First-principles data

Formula	System	Theory	Remark	Result
an isolated pair of neutral In and Tl atoms	lowest electronic state found, spin-unrestricted	scalar-relativistic LDA	unlike r2SCAN's	excess of α over β electrons at an interatomic distance of 0.4 Å 0.00
gas-phase dissociation Fe(OH)(Me-amd) → Fe(OH) + Me-amd	Me-amd: N,N'-dimethylacetamidinato	B2GP-PLYP-D3(BJ)//ωB97X-D3(BJ)	not checked against measurements; a ground state's spin is unsure	ΔE_diss(0 K) 4.20 eV
phosphosilicate glass with one P to eight Si (modelled as Si32P4O74)	reaction P-O + NH3 → P-NH2 + H-O of one molecule with one P-O bond, at one 1.59 Å bond picked for a low transition state, with the attacked P bonded to 4 O, and the leaving O to 2 P at an angle of 132° to the bond	transition-state theory on r2SCAN+rVV10	not checked against measurements; the glass is a bond-switching model; may be several orders of magnitude too high; the highest of 2 saddles; rough, as the saddle's unstable mode wasn't resolved; a higher saddle may lie on the way; no tunnelling or back reaction	log10 of the first-order rate constant in s⁻¹ at 25 °C for a molecule adjacent to the bond -12.5; log10 per-bond rate (s⁻¹, equilibrated with 1 bar of gas, 25 °C) -14.7
amorphous Si3N4 with 4.3 NH2 and 4.3 NH per nm²	reaction [C2H3O2]* + Hf(NO3)4 → NO3* + [C2H3O2]Hf(NO3)3 at a full inhibitor layer of acetic acid (bound by AcOH + NH2* → C2H3O2* + NH3; 4.3 per nm²), 1.16 nm² cell, gas at 10 Pa	transition-state theory on HSE06-D3(BJ)//r2SCAN+rVV10	not checked against measurements; from a constrained structure, not a true saddle; its edge-sharing tetrahedra may be unusually reactive; one patch of a glass that a learned potential made; the slab has a lower form; with estimated vibrations	log10(r_net / s⁻¹) per site at 150 °C, competing reactions neglected -25.6; log10(r_net / s⁻¹) per site at 250 °C, competing reactions neglected -21.4; log10(r_net / s⁻¹) per site at 350 °C, competing reactions neglected -18.5
In-Ga-Zn oxide (amorphous, 2:1:1 metal atomic ratio)	O atom (bonded to 3 In and 1 Ga; 3.45 Å from the defect) at an O vacancy holding two H (charge +2; as one H on metal and a hydroxyl; the missing O was bonded to 2 In and 2 Zn; nearest metals Zn at 1.9 Å, In at 2.2 Å, In at 2.2 Å, Zn at 2.6 Å and Zn at 3.5 Å)	HSE06 on r2SCAN geometries	such values missed their lab check; a learned potential made the glass	C_Q(¹⁷O) -3.26 MHz
silanol-terminated SiO₂ (α-cristobalite, (101) face) with 4.9 single ≡Si–OH sites per nm²	O atom (in C6H20HfN3O3Zr; bonded to H, Hf and Zr) of the adsorbed product of the step Hf-O-H* + Zr(NMe2)4 → Hf-O-Zr(NMe2)3* + HNMe2 (earlier: HfCl4 binds at O-H and loses Cl as HCl, then H2O replaces the grafted group's Cl with OH, releasing HCl (three times)), coverage 0.61 per nm²	r2SCAN ΔSCF on r2SCAN+rVV10 geometries	its lab check passed, but had no case like this; the product may have lower forms	O 1s XPS peak position on a binding-energy scale zeroed at the adsorbate-free surface's vacuum level and calibrated with one measured line 537.72 eV; ΔBE(O 1s) vs. the substrate peak -0.25 eV; O 1s XPS shift due to initial-state effects, measured from the substrate's own peak -0.02 eV; O 1s XPS shift due to final-state effects, measured from the substrate's own peak -0.23 eV
3C polytype of SiC (F-43m) with arsenic substituting for 3.12% of the carbon at a dopant density of 1.5×10²¹ cm⁻³	periodic array of neutral dopants, at the undoped r2SCAN lattice, no spin-orbit coupling	HSE06 on r2SCAN geometries	this method missed its lab check	computed ΔEg on doping (host-like band edges) -0.206 eV
amorphous In-Zn oxide (In:Zn = 1:3)	O atom (neighbours Zn at 1.97 Å (which has 5 O), Zn at 1.98 Å (4 O), Zn at 2.02 Å (5 O), In at 2.21 Å (6 O)), defect-free, quenched sample 1, 1 eV broadening, energy scale calibrated to ZnO's measured peak	r2SCAN with a full core hole	not checked against measurements; a learned potential made the glass	absolute height of the 1st of 5 peaks in the oxygen K-edge absorption spectrum 0.96 Mb; O K-edge absorption cross section at the 2nd of 5 peaks 0.84 Mb; O K-edge absorption cross section at the 3rd of 5 peaks 0.83 Mb; O K-edge XAS intensity at the top of peak 4 of 5 (as a cross section) 0.65 Mb; O K-edge XAS intensity at the top of peak 5 of 5 (as a cross section) 0.40 Mb
gas-phase reaction AlCl2(NHMe) → AlHCl2 + HN=CH2	-	transition-state theory on PBE0-D3(BJ)	not checked against measurements; the saddle lies below the separated products	lg(k∞/s⁻¹) at T = 200 °C -5.5; lg(k∞/s⁻¹) at T = 300 °C -2.3; lg(k∞/s⁻¹) at T = 400 °C 0.0
molybdenum impurity at the (112̄3)[11̄00] symmetric tilt boundary in hexagonal close-packed ruthenium	substituting for Ru 2.0 Å from the boundary plane, one solute atom per 0.83 nm²	DFT-r2SCAN	this method missed its lab check	energy of the segregated solute minus that of the solute on a substitutional site in bulk Ru -0.08 eV
wurtzite GaN with Sc on 41.7% of the cation sites	stress-free, one quasi-random Ga28Sc20N48 cell	r2SCAN+rVV10	-	mean Bader net atomic charge on gallium 1.64 e; mean Bader net atomic charge on scandium 1.89 e; mean Bader net atomic charge on nitrogen -1.74 e
amorphous In-Ga-Zn oxide (In:Ga:Zn = 3:1:2)	O atom (neighbours Ga at 1.84 Å (which has 4 O), Ga at 2.05 Å (5 O), Zn at 2.07 Å (5 O), In at 2.30 Å (4 O); 2.94 Å from the defect) at interstitial H (charge -1; as H on metal; nearest metals In at 1.7 Å, Ga at 2.9 Å, In at 3.0 Å, In at 3.4 Å and In at 3.4 Å)	HSE06 on r2SCAN geometries	such values missed their lab check; a learned potential made the glass; usually not the lowest form at this charge	C_Q(¹⁷O) -3.32 MHz; EFG asymmetry parameter η 0.61
anatase TiO₂:Sn (1 Sn_Ti per 8 f.u.)	(101) film at +2% biaxial strain, space group Cm, the ideal anatase cell's axes	r2SCAN+rVV10	not checked against measurements; includes local shifts around the defects	average Ti polar off-centering along a 0.005 Å; mean polar off-centring of titanium along the b axis 0.000 Å; mean polar displacement Δ_Ti along c 0.003 Å; ionic polarisation (point-charge model, formal valences) 0.9 μC/cm²
a free-standing (110) film of 16 cation layers cut from monoclinic (P21/c) ZrO2	bare	r2SCAN+rVV10	not checked against measurements	mean cation Bader charge QB in cation layer 1 from the surface, averaged over the upper and lower faces 2.59 e; mean cation Bader charge QB in cation layer 2 from the surface, averaged over the upper and lower faces 2.65 e; mean cation Bader charge QB in cation layer 3 from the surface, averaged over the upper and lower faces 2.67 e; mean cation Bader charge QB in cation layer 4 from the surface, averaged over the upper and lower faces 2.67 e; mean cation Bader charge QB in cation layer 5 from the surface, averaged over the upper and lower faces 2.67 e; mean cation Bader charge QB in cation layer 6 from the surface, averaged over the upper and lower faces 2.67 e
BF₃/Rh(111)	-	detailed balance with unit sticking on optB88-vdW//rev-vdW-DF2	the same calculation in rev-vdW-DF2 missed its lab check on binding energies	log10(k_des/s⁻¹) at 200 °C 12.0; log10(k_des/s⁻¹) at 300 °C 12.3; log10(k_des/s⁻¹) at 400 °C 12.5
gaseous SiF2(SH)⁻	singlet, anion of: difluoro(sulfanyl)silicon	ωB97X-D3(BJ)	-	center-to-ligand Si-F separation 1.670 Å; d(Si–S) 2.295 Å; F–Si–F valence angle 96 °; F-Si-S bond angle 97 °
the reaction HCOOH* → CHOH* + O* on Mo(321)	-	rev-vdW-DF2	not checked against measurements	reaction energy at infinite separation of the adsorbed species -1.11 eV
clean Co(0001) surface	surface Co atom (bonded to 9 Co, and to Cl of the adsorbate; 0.1 Å above the adsorbate-free surface's top heavy atom; one of 6 alike) beside reacted MoCl5 (split into Cl4Mo (on Co) and Cl (on Co)), coverage 1.19 per nm²	r2SCAN+rVV10	other products may be lower	Co-Co bond length (min) 2.42 Å; longest Co–Co bond length 2.53 Å; r(Co_surf–Cl_ads) 2.43 Å
isolated neutral Cu–Hf atom pair	lowest electronic state found, relative to the separate atoms	scalar-relativistic CCSD(T)	not checked against measurements; lacks spin-orbit coupling, which matters here	interaction energy at a separation of 1.3 Å 32.24 eV; interaction energy at a separation of 1.4 Å 19.76 eV; interaction energy at a separation of 1.5 Å 12.08 eV; interaction energy at a separation of 1.6 Å 7.284 eV; interaction energy at a separation of 1.8 Å 2.268 eV; interaction energy at a separation of 2.2 Å -1.208 eV
SiGe:Al (F-43m, [Al] = 1.5×10²¹ cm⁻³, 6.25% of the Ge sublattice)	ordered alloy, periodic array of neutral dopants, at the undoped r2SCAN lattice, no spin-orbit coupling	DFT-r2SCAN	the same calculation in HSE06 missed its lab check	optical effective mass of the undoped host at the same hole concentration in the rigid-band approximation 0.347 mₑ; unscreened plasma energy of the undoped host in the rigid-band approximation at the same hole concentration 2.41 eV
gaseous Si2Br6	name: hexabromodisilane	B2GP-PLYP-D3(BJ)//ωB97X-D3(BJ)	-	vertical ionization potential 9.84 eV; adiabatic ionization energy (AIE) 9.31 eV
fluorine incorporated in place of oxygen in an amorphous oxide of In, Ga and Zn in the atomic ratio 1:2:1	at an O site originally bonded to Ga at 1.82 Å, Ga at 1.90 Å, In at 2.20 Å, Fermi level at the conduction band minimum, against ½F2 and ½O2	HSE06 (relaxed in HSE06)	a learned potential made the glass; not checked against measurements; one site in one model	ΔEf (charge +1) -0.66 eV
wurtzite GaN with Zn on 25% of the cation sites and Nb on 12.5% of the cation sites	stress-free, one quasi-random Ga30Zn12Nb6N48 cell, uniform polarization reversal through the layered hexagonal structure	r2SCAN+rVV10	-	cell volume per cation at the saddle point 22.93 Å3; c/a ratio at the transition state 1.402; computed band gap (at the transition state) 1.32 eV
CO/m-HfO₂(1̄11) (clean surface)	coverage 0.76 per nm², intact	r2SCAN+rVV10	-	d_min(C_ads-Hf_surf) 2.50 Å; largest adsorption-induced change in C-O bond length -0.004 Å
A-type La₂O₃	Ge-on-La substitution (GeLa), in its lowest form at each charge	DD-r2SCAN	not checked against measurements	lowest principal value of the force dipole tensor at defect charge q = -1, Fermi level at the top of the valence band (positive when it dilates the crystal) 1.4 eV; median eigenvalue of Pij for q = -1 and EF = Ev (positive = lattice expansion) 2.3 eV; highest principal component of the elastic dipole tensor, P_max (charge state -1, Fermi level at the valence band maximum, positive for expansion of the host) 5.6 eV
8-formula-unit CaTiO₃ perovskite supercell with 1 Ge substituted for Ti	stress-free, space group P-1, pseudocubic axes a ≤ b ≤ c	DFT-PBEsol	the same calculation in PBEsol on the r2SCAN+rVV10 structure missed its lab check	optical dielectric constant along the a axis 6.00; ion-clamped dielectric constant along b 6.03; optical permittivity ε∞ along c 6.02
N vacancy with added H near the interface of pseudomorphic Al0.25Ga0.75N on GaN(0001)	1.6 Å into the GaN from interface 1, the Ga face, (0001), of GaN against Al0.25Ga0.75N	DFT-HSE06	one site in one model; the passivant doesn't stay bonded at the defect	net spin magnetic moment in charge state +2 0.00 Bohr magnetons; IAO-based partial atomic charge on H at total charge +2 -0.17 e
gaseous Si(NMe2)2(OMe)	name: bis(dimethylamido)(methoxo)silicon	binary-encounter-Bethe (BEB) theory on Hartree-Fock orbitals with an ωB97M-V threshold	not checked against measurements	total electron-impact ionization cross section at 50 eV 20.9 Å²; total electron-impact ionization cross section at 70 eV 22.4 Å²; total electron-impact ionization cross section at 100 eV 22.0 Å²; total electron-impact ionization cross section at 200 eV 17.6 Å²; total electron-impact ionization cross section at 500 eV 10.4 Å²; total electron-impact ionization cross section at 1000 eV 6.32 Å²
gas-phase dissociative ionization e⁻ + Hf(OMe)4(OH2) → Hf(OMe)3(OH2) + OCH3⁺ (rearranged) + 2 e⁻	-	PBE0-D3(BJ)//ωB97X-D3(BJ)	not checked against measurements	thermodynamic threshold (T = 0 K) 12.29 eV
InGaZnO₄ quenched into the amorphous state at 270 K ps⁻¹	In atom (bonded to 5 O at 2.09 to 2.17 Å), defect-free, quenched sample 5	DFT-r2SCAN	such values missed their lab check, which had only other elements; a learned potential made the glass	¹¹⁵In NMR quadrupolar coupling parameter C_Q 237 MHz; EFG asymmetry parameter η 0.57
amorphous Ga-Zn oxide (Ga:Zn = 1:1)	Ga atom (neighbours O at 1.82, 1.83, 1.84 and 2.10 Å; nearest metal Ga at 2.83 Å; 2.32 Å from the defect) at an O vacancy (charge +1; the missing O was bonded to 3 Ga; nearest metals Ga at 1.9 Å, Ga at 2.3 Å, Zn at 2.8 Å, Ga at 3.0 Å and Zn at 3.4 Å)	LAK on r2SCAN geometries	a learned potential made the glass; this form is never the stable one in HSE06	s-projected atomic spin population (PAW sphere) 0.002 electrons; spin-up minus spin-down p occupancy of the atom's PAW sphere 0.002 electrons; d-projected spin population within the atomic PAW sphere 0.002 electrons
reaction [Cu(H₂O)₄]⁺ + CH₅N ⇌ [Cu(CH₅N)(H₂O)₃]⁺ + H₂O in aqueous solution	ligand, in any protonation state: methylamine	r2SCAN-D4/SMD//B3LYP-D4 with 12 explicit outer waters	the same calculation in ωB97M-V/SMD missed its lab check; the method's mean absolute error on like measurements is 1.9 log units	log stability constant (log₁₀ K) at 25 °C 7.0